Computed values

When a neutral Cu vacancy in La2Au3Cu in Pmm2 (24-atom cell) is calculated with r²SCAN+SOC, the DOS near EF (about ±0.4 eV) is 0.673 states/eV per atom.

When Al substituting for Si in MgLaRhSi2 in I-4m2 (1 in 10) is calculated with hybrid DFT (HSE06), the DOS near EF (about ±0.4 eV) is 0.403 states/eV per atom.